Calculated properties

Sn2Ge2S3Se5 (space group P3m1), Al substituting for Sn (next to 6 Se), 1 in 6 / rev-vdW-DF2 (remark: doubtful: it includes the strain energy of another functional's geometry) / substitution energy E_sub -1.04 eV